First-principles data

Bi(0001) on AlF3(11−20) (rhombohedral trifluoride structure)
functional: r²SCAN+rVV10
equilibrium interfacial distance d0: 1.99 angstrom